Simulation summary

Crystal & Symmetry & System & experiment & Theory & Remark & Calculated band-gap energy [eV] \\
\hline
Cu6GaSb & No. 25 & - & - & r2SCAN+rVV10 & - & 0.00 \\
LuFeNO & No. 123 & ++−− spin pattern & - & HISS & doubtful: the cells may be in different spin or electronic states, so their differences needn't come from the stated change & 1.30 \\
Mo2CrRhN & P4/mmm & - & - & HSE & doubtful & 0.00 \\
LiAg2TlSe2 & P-3m1 & - & - & HSE & - & 0.84 \\
C3H5NTe2 & P-1 & at 2 GPa & - & GW (G0W0 from HSE06) & - & 3.51 \\
ScTaFeGe2 & C2/m & - & - & HSE03 & - & 0.00 \\
ZrV2C2 & Immm & - & - & r2SCAN+SOC & - & 0.00 \\
Ir3Fe & No. 63 & +2% biaxial strain in (001), no Poisson relaxation & - & HSE & - & 0.00 \\
In6AlAs2Sb5 & No. 8 & - & - & HSE & - & 0.39 \\
Ta5VCo10 & No. 71 & +3% (001) biaxial strain & - & GGA-PBEsol & - & 0.00 \\
Sr6Ca6SnSi5 & No. 174 & +0.75% (0001) biaxial strain & - & GGA-PBEsol & - & 0.00 \\
AuIn2 & No. 225 & -0.75% axial strain in the [111] direction & unstrained AuIn2 (Fm-3m): band gap = 0 eV (a metal, no gap) & SCAN+rVV10 & - & 0.00 \\
CaMgCu2Al2 & No. 164 & - & - & HSE & - & 0.00 \\
HfV3O6 & No. 148 & in the unit cell of HfNb3O6 & - & HSE & - & 2.22 \\
Ni3Sb2 & No. 72 & - & - & LDA & - & 0.00 \\
CsPuCO5 & P63/mmc & - & - & HISS & - & 6.04 \\
Ga2Al3PAs4 & Imm2 & on the lattice of In2Al3PAs4 & - & evGW0@PBEsol & - & 1.63 \\
BaFeSeO6 & No. 5 & spin spiral with a rotation angle of 90° & - & LDA+U & - & 0.00 \\
CaY2Au2AgIn3 & Imm2 & - & - & HISS & - & 0.00 \\
Ba2Pd2TeSeO12 & C2 & - & - & TASK & - & 2.09 \\
sodium tetrathiotantalate & No. 121 & - & - & SCAN & - & 3.13 \\
VAu5As & No. 123 & - & - & HSE12 & not the ground state; doubtful: the cell isn't fully relaxed & 0.00 \\
ZrNb2Si2C5 & No. 156 & 30% unlike-species pairs, P3m1 ordering & - & HSE & - & 0.00 \\
PbH4 & No. 15 & pressure: 2 GPa & - & GW (G0W0 from r2SCAN) & - & 5.80 \\